Computed values

Calculations on RbVB2O6 (space group Pna21) with r2SCAN, for one domain at 0 K yield an abs(d$_{33}$) of 9.4 pC/N. Calculations on the rubidium sodium zinc oxide Rb$_{4}$Na$_{2}$Zn$_{2}$O$_{5}$ (space group C2/m) with r2SCAN+rVV10 with independent particles and HSE06's gap, at 589 nm yield a Δn at 589 nm (for hν < direct E$_{g}$) of 0.097 and an index of refraction at λ = 589 nm (if hν is below the direct bandgap) of 1.80. With r²SCAN, we obtain for AlAsO$_{3}$ (space group Pnma) a magnetization M of 0.0 μB/atom. With HSE06, we obtain for the thallium copper titanium telluride TlCuTiTe$_{3}$ (space group P2$_{1}$/m) a calculated E$_{g}$ of 0.5 eV. Calculations on the thallium selenide Tl$_{8}$Se$_{7}$ (space group Fm$\bar{3}$m) with r²SCAN yield a V/N of 29 Å^3/atom. Calculations on the lithium copper chloride Li$_{13}$Cu$_{4}$Cl$_{9}$ (space group Cmmm) with rev-vdW-DF2 yield a calculated E$_{g}$ of 0.0 eV. With GW (G0W0@r2SCAN), we obtain for MgTa2S4 (space group Imm2) a calculated E$_{g}$ of 0.6 eV. Calculations on RhSbTe (space group P2$_{1}$3) (temperature: 300, grain: 50) with Boltzmann equation in PET-MAD (on a structure that the potential relaxed and DFT didn't) yield a mean LTC at 300 K (phonon Boltzmann equation, machine-learned force field) of 17.60 W m-1 K-1, a maximum directional lattice thermal conductivity κ$_{lat}$ at T = 300 K (BTE with MLIP force constants) of 17.60 W m-1 K-1, a κ$_{L}$ along the lowest-κ direction at 300 K (MLIP, BTE) of 17.6 W m-1 K-1, a max-to-min anisotropy ratio of the phonon thermal conductivity at 300 K from BTE calculations with a machine-learned force field of 1.00, a Tr(κ$_{L}$)/3 of the isotope-pure crystal at 300 K from the phonon Boltzmann equation with an ML interatomic potential of 18.50 W m-1 K-1 and an avg. phonon linewidth/frequency (300 K, BTE, ML potential) of 0.2 %. Calculations on the strontium titanium tin oxide SrTi$_{2}$SnO$_{6}$ (space group R3m) with HSE06 yield a calculated E$_{g}$ of 2.6 eV. With DD-r2SCANH with spin-orbit coupling, we obtain for Cs2Ta3ReO12 (space group R3m) an E$_{g}$^dir − E$_{g}$ (DD-r2SCANH) of 0.04 eV. Calculations on MgZnNF (space group Imma) with HSE06 yield a calculated E$_{g}$ of 2.4 eV. Calculations on the rhodium thallium phosphide Rh$_{2}$TlP$_{2}$ (space group I4/mmm) with r²SCAN yield a magnetization M of 0.0 μB/atom. Calculations on Na2Ca2Br3Cl3 (space group P1) with r²SCAN yield a D$_{calc}$ of 2.71 g/cm3, an energy relative to the most stable decomposition products of 16 meV/atom and a cohesive energy of the solid of 3.71 eV atom⁻¹. Calculations on intermetallic SrPbBi (space group P6$_{3}$/mmc) with r2SCAN, from the optical spectrum yield a Drude plasma frequency of 5.27 eV. With r²SCAN, we obtain for Pd$_{2}$O$_{3}$F$_{2}$ (space group C2/m) a V/N of 11 Å^3/atom. Calculations on Sc$_{3}$Fe$_{3}$SiAs$_{2}$ (space group P$\bar{6}$2m) with r²SCAN yield a D$_{calc}$ of 5.71 g/cm3, a cohesive energy of the solid of 4.87 eV atom⁻¹ and a density of states at the Fermi energy of 0.315 per eV per atom. Calculations on MnCo2B4 (space group Immm) with r²SCAN yield a magnetization M of 0.0 μB/atom. Calculations on YP2O6F (space group C2/m) with r²SCAN yield a formation energy of -2.9 eV atom⁻¹. With r²SCAN, we obtain for the lithium platinum boride LiPt$_{3}$B (space group P$\bar{6}$2m) a photon-energy span of the hyperbolic band of 0.00 eV, a CIELAB chroma of 2, a CIELAB L* of 79, a CIELAB a* of 2, a yellowness (b*) of -1 and a minimum plasma frequency over polarization directions of 3.71 eV. With r2SCAN, from the Fermi surface, we obtain for L21 Ir$_{2}$MnAl an average plasma frequency of 4.56 eV. With r²SCAN, we obtain for C14 ZrAl$_{2}$ a magnetization M of 0.0 μB/atom. Calculations on the strontium oxide SrO (space group P6$_{3}$/mmc) with the Bethe-Salpeter equation (on r2SCAN's bands) yield a S$_{1}$ exciton binding energy (BSE) of 0.624 eV, a first bright exciton energy above S$_{1}$ of 88 meV, a total oscillator strength f$_{tot}$ of the first bright exciton of 1.42 per nm³, a lowest bright exciton oscillator strength for optimally polarised light of 4.3 per nm³ and a singlet–triplet energy gap ΔE$_{ST}$ of 33.6 meV. With r2SCAN+rVV10, we obtain for Cs2CuScI6 (space group Fm-3m) a formation energy of -1.3 eV atom⁻¹. With r2SCAN+rVV10, we obtain for LiIn3Bi (space group R3m) a flat-surface solar absorptance of 52 %, a plasmonic figure of merit −ε′/ε″ at 532 nm of 0.00, a reflectivity R(λ = 532 nm) of 41 %, a visible light transmission (VLT) at 10 nm film thickness of 31 %, an absolute reflectance anisotropy between polarizations at 532 nm of 10 points and a second-highest principal plasma energy divided by the highest of 1.